Simulation summary

gas-phase abstraction reaction Al(CH3CH(CH3)O)(CH3)2 + F → Al(CH3C(CH3)O)(CH3)2 + HF / CCSD(T)//ωB97X-D3(BJ) / Δ_rH(298 K) -175.7 kJ mol⁻¹
vapor-phase ligand metathesis of PtHCl(CO)2 with AlH3 giving PtH2(CO)2 and AlH2Cl / PW6B95-D3(BJ)//ωB97X-D3(BJ) (remark: not checked against measurements) / Δ_rH(298 K) -117.7 kJ mol⁻¹
gas-phase ligand exchange Sc(Me-amd)Cp2 + AlH3 → ScH(Me-amd)Cp + AlH2Cp, Me-amd: N,N'-dimethylacetamidinate / r²SCAN-D4//ωB97X-D3(BJ) (remark: not checked against measurements) / Δ_rH(298 K) 109.9 kJ mol⁻¹
the gas-phase reaction Mo(CO)5 + SiH(OSiH3)3 → MoH(Si(OSiH3)3)(CO)5, second reactant: a molecular model of a hydride; surface modeled: silica / PBE0-D3(BJ)//ωB97X-D3(BJ) (remark: not checked against measurements; the bond is only partly broken in the product) / Δ_rH(298 K) -78.2 kJ mol⁻¹
gas-phase abstraction reaction of Br atoms with SiH3N(CH3)2 to give SiH2N(CH3)2 and HBr / CCSD(T)//ωB97X-D3(BJ) / Δ_rH(298 K) 7.9 kJ mol⁻¹
vapor-phase ligand metathesis of TaH(CH3)2Cl2 with SiH4 giving TaH2(CH3)Cl2 and SiH3CH3 / PW6B95-D3(BJ)//ωB97X-D3(BJ) (remark: not checked against measurements) / Δ_rH(298 K) 8.6 kJ mol⁻¹
GeH2(NH2)2 + NH3 → GeH(NH2)3 + H2 (gas-phase protonolysis) / PBE0-D3(BJ)//ωB97X-D3(BJ) / Δ_rH(298 K) -10.1 kJ mol⁻¹
gas-phase ligand exchange Hf(N(CH3)2)3Cp + AlCl3 → Hf(N(CH3)2)2CpCl + Al(N(CH3)2)Cl2 / r²SCAN-D4//ωB97X-D3(BJ) (remark: not checked against measurements) / Δ_rH(298 K) -64.3 kJ mol⁻¹
gas-phase protolysis Al(N(CH3)2)3 + CH3SH → Al(N(CH3)2)2(CH3S) + HN(CH3)2 / PW6B95-D3(BJ)//ωB97X-D3(BJ) / Δ_rH(298 K) -19.1 kJ mol⁻¹
the gas-phase silylation NbBr5 + SiH2Cl2 → Nb(SiHCl2)Br4 + HBr / CCSD(T)//ωB97X-D3(BJ) (remark: not checked against measurements; an atom bridges the metal and another atom in the product) / Δ_rH(298 K) 84.0 kJ mol⁻¹
the gas-phase protolysis GeH4 + CH3CH(CH3)OH → GeH3OCH(CH3)2 + H2 / ωB97M-V//ωB97X-D3(BJ) / Δ_rH(298 K) -11.2 kJ mol⁻¹ / Gibbs free energy of reaction at 100 °C and 1 bar -1.9 kJ mol⁻¹ / Gibbs free energy of reaction at 200 °C and 1 bar 0.6 kJ mol⁻¹ / Gibbs free energy of reaction at 300 °C and 1 bar 2.9 kJ mol⁻¹ / Gibbs free energy of reaction at 400 °C and 1 bar 4.9 kJ mol⁻¹
the gas-phase abstraction MoOCl4 + GeH3 → MoOCl3 + GeH3Cl / r²SCAN-D4//ωB97X-D3(BJ) (remark: the same calculation in ωB97M-V missed its lab check on transition metals' reaction enthalpies) / Δ_rH(298 K) -169.5 kJ mol⁻¹
the gas-phase oxidative addition Ir(acac)(cod) + CH4 → IrH(acac)(CH3)(cod), acac: acetylacetonate, cod: 1,5-cyclooctadiene / ωB97M-V//ωB97X-D3(BJ) (remark: this method missed its lab check on transition metals' reaction enthalpies; a species has a lower, rearranged form) / Δ_rH(298 K) 50.4 kJ mol⁻¹ / Gibbs free energy of reaction at 100 °C and 1 bar 103.1 kJ mol⁻¹ / Gibbs free energy of reaction at 200 °C and 1 bar 117.3 kJ mol⁻¹ / Gibbs free energy of reaction at 300 °C and 1 bar 131.2 kJ mol⁻¹ / Gibbs free energy of reaction at 400 °C and 1 bar 145.0 kJ mol⁻¹
Hf(NH2)3Cl + NH3 → Hf(NH2)4 + HCl (gas-phase protonolysis) / r²SCAN-D4//ωB97X-D3(BJ) (remark: the same calculation in ωB97M-V missed its lab check on transition metals' reaction enthalpies) / Δ_rH(298 K) 114.0 kJ mol⁻¹
gas-phase reaction Hf(N(CH3)2)3Cp + Si(NH2)4 → Hf(N(CH3)2)3(NH2) + Si(NH2)3(cyclo[CHCHCHCHCH]), second reactant: a molecular model of an amino group; surface modeled: silicon nitride / PBE0-D3(BJ)//ωB97X-D3(BJ) (remark: not checked against measurements) / Δ_rH(298 K) 127.1 kJ mol⁻¹
the gas-phase abstraction Ga(C2H5)3 + O → Ga(C2H4)(C2H5)2 + OH / PW6B95-D3(BJ)//ωB97X-D3(BJ) / Δ_rH(298 K) -64.0 kJ mol⁻¹